r²SCAN+rVV10//rev-vdW-DF2 gives CHC(CH)N adsorbed on Mo(111) (remark: the same calculation in rev-vdW-DF2 missed its lab check) a formation energy (against CH4(g), NH3(g) and H2(g)) of 2.55 eV.